{"formula": "zincblende SiC", "case": "B replacing C paired with B replacing C, 3C polytype, charge -1, spin 1/2, about C2v symmetry, nucleus: C with 4 Si at 1.88 to 1.91 Å, 3.11 Å from the atom with the most spin, mean of 2 alike", "xc": "PBEsol on HSE06 geometries", "¹³C Fermi contact term a [MHz]": 16.0, "b(¹³C) (where A∥ = a + 2b) [MHz]": 4.94, "local spin population from Voronoi analysis [electrons]": 0.048}
{"formula": "diamond (C)", "case": "substitutional Hg impurity, charge 0, spin 1, about C2v symmetry, nucleus: C with 3 C at 1.49 to 1.50 Å and 1 Hg at 1.96 Å, with the most spin, mean of 2 alike", "xc": "r2SCAN on HSE06 geometries", "remark": "in a test radical the isotropic part was over 25% off the all-electron value", "¹³C Fermi contact term a [MHz]": 46.0, "b(¹³C) (where A∥ = a + 2b) [MHz]": 26.9}